First-principles data

Calculations on Ta_Nb in NbRh2Pt [P4/mmm] (1 of 8 replaced) with HSE06 yield an energy of substitution of -0.36 eV.

With r2SCAN+rVV10, we obtain for Pd_Al in rhombohedral LaAlO3 (1 of 8 replaced) an energy of substitution of 8.87 eV.

With r2SCAN+SOC, we obtain for In_Sn in CaLa2CSn [P2/m] (1 of 6 replaced) (remark: doubtful: it includes the strain energy of another functional's geometry) an energy of substitution of 1.05 eV.

Calculations on Si_Ga (site 2 of 2) in Ga3Al2B3P8 [P222] (1 of 6 replaced) with r2SCAN+D3(BJ) (remark: doubtful: it includes the strain energy of another functional's geometry) yield an energy of substitution of 1.22 eV.

Calculations on Na substituting for Si in fluorite-type CoSi2 [Fm-3m] (1 in 16) with vdW-DF3-opt2 yield an energy of substitution of 3.13 eV.

Calculations on Cd substituting for Cr (8-fold site) in Cr4VTe8 [P-3m1] (1 in 8) with PET-OMat-S (machine-learned potential) yield an energy of substitution of 0.32 eV.

Calculations on Sn_Sb in Ga4GeSb2Se [I-42m] (1 of 10 replaced) with r2SCAN+D3(BJ)-ATM (remark: doubtful) yield an energy of substitution of 0.96 eV.

With r2SCAN, we obtain for Bi_S in kesterite Cu2ZnSnS4 (1 of 16 replaced) an energy of substitution of 2.52 eV.

With PBEsol, we obtain for Hg_Ga (site 3 of 6) in Ga6AlP6As [R3m] (1 of 18 replaced) an energy of substitution of 1.65 eV.

Calculations on Ir_Pt (4-fold site) in Ba2Pt3AuGa4 [P-4m2] (1 of 12 replaced) with PET-OMat-S (machine-learned potential) yield an energy of substitution of 0.97 eV.

With PBEsol, we obtain for Na_Sr in SrZnF5 [C2/c] (1 of 4 replaced) an energy of substitution of 6.84 eV.

Calculations on Mo_Al in NbRu2Al [Fm-3m] (1 of 8 replaced) with PET-OMat-S (machine-learned potential) yield an energy of substitution of 2.69 eV.

Calculations on P_Se (6-fold site) in Bi8Se3 [C2/m] (1 of 9 replaced) with rVV10 (remark: doubtful) yield an energy of substitution of 1.02 eV.

With HSE06, we obtain for Ga_Al in ZrCuAl2 [P4/mmm] (1 of 16 replaced) (remark: doubtful: it includes the strain energy of another functional's geometry) an energy of substitution of -0.10 eV.

With WC, we obtain for Au_Pb (site 2 of 2) in Pb2ZrTiO6 [R3m] (1 of 8 replaced) (remark: doubtful: it includes the strain energy of another functional's geometry) an energy of substitution of 4.15 eV.

Calculations on P_Cu (site 2 of 2) in Cu3AsSe4 [I-42m] (1 of 12 replaced) with PBEsol yield an energy of substitution of 1.70 eV.

Calculations on Ge_Al (site 2 of 2) in Sc2GaAl2N5 [R3m] (1 of 8 replaced) with r2SCAN yield an energy of substitution of 4.31 eV.

With PBEsol, we obtain for Sb_Sn in Y5Sn3 [P63/mcm] (1 of 12 replaced) an energy of substitution of -0.59 eV.

With HSE06, we obtain for Sc substituting for Lu in LuCuIn [P31m] (1 in 9) an energy of substitution of 0.13 eV.

Calculations on Na_Cd in CdAs2 [I4122] (1 of 8 replaced) with HSE06 (remark: doubtful: it includes the strain energy of another functional's geometry) yield an energy of substitution of 0.44 eV.

With rVV10, we obtain for Li_Mg (12-fold site) in Mg2Rh [P-62m] (1 of 18 replaced) (remark: doubtful: it includes the strain energy of another functional's geometry) an energy of substitution of 0.32 eV.

With PET-MAD-S 1.6 (machine-learned potential), we obtain for I_Se (site 2 of 2) in Pb6SSe2Te3 [P3m1] (1 of 8 replaced) an energy of substitution of 0.31 eV.

With LAK, we obtain for In substituting for Al in CuAlI4 [I-4] (1 in 5) (remark: doubtful: it includes the strain energy of another functional's geometry) an energy of substitution of 0.37 eV.

With rev-vdW-DF2, we obtain for Zr_Ta in Ta2Co [I4/mcm] (1 of 16 replaced) (remark: doubtful: it includes the strain energy of another functional's geometry) an energy of substitution of 0.23 eV.